Formula	System	Theory	Remark	Result
α-PbO₂ phase of TiO₂ with 1 carbon in place of titanium per 16 formula units	cell and ions fully relaxed at 0 GPa, P1	r2SCAN+rVV10	not checked against measurements; the α-PbO2-type cell's phonons weren't tested	average distance from Ti to its bonded neighbors 1.933 angstrom; effective CN of Ti atoms 5.4; average distance from C to its bonded neighbors 1.291 angstrom; effective CN of C atoms 3
anatase-type TiO₂ with 4 substitutional V and 1 vacancy, all on the Ti sublattice, per 16-formula-unit cell	energetically preferred among sampled configurations, mechanically free, C2 structure	r2SCAN+rVV10	not checked against measurements	average distance from Ti to its bonded neighbors 1.942 angstrom; d_min of Ti bonds 1.867 angstrom; effective CN of Ti atoms 5.9; maximum titanium offset with respect to its site in the ideal structure 0.11 angstrom; average distance from V to its bonded neighbors 1.772 angstrom; d_min of V bonds 1.611 angstrom
wurtzite GaN with Zn on 8.33% of the cation sites and Ti on 8.33% of the cation sites	(0001) film at -2% biaxial strain, one quasi-random Ga40Zn4Ti4N48 cell	r2SCAN+rVV10	-	mean bond length at Ti sites 1.912 angstrom
anatase TiO2 with 1 Lu for Ti and 1 F for O in 16 formula units	lowest arrangement found, stress-free, space group Pm	r2SCAN+rVV10	not checked against measurements	average distance from Ti to its bonded neighbors 1.942 angstrom; d_min of Ti bonds 1.848 angstrom; effective CN of Ti atoms 5.9; maximum titanium offset with respect to its site in the ideal structure 0.15 angstrom; average distance from Lu to its bonded neighbors 2.139 angstrom; d_min of Lu bonds 2.071 angstrom